Calculated properties

gas-phase reaction Cu(iPr-amd) → Cu + iPr-amd, iPr-amd: N,N'-diisopropylacetamidinato
functional: CCSD(T)//PBE0-D3(BJ)
remark: not checked against measurements; the program warned about an electronic state
bond dissociation enthalpy at 298 K: 293.4 kJ/mol